## SnF4 surface with (001) orientation, top Sn atom (originally bonded to 6 F) carrying 4 C2H5 (the surface has 4 F fewer), 1.65 nm² cell
r²SCAN+rVV10 results
remark: a ligand is more a radical than an anion; a state is an ion pair, not a neutral adsorbed molecule; a state may be metastable; its electronic state is in doubt
Bader net atomic charge (NAC) of Sn: 1.51 e
overall QTAIM (Bader) charge of the ligands: -0.52 e
displacement of the Sn atom away from the surface: 3.60 Å
remaining surface coordination of the Sn atom, ligands excluded: 0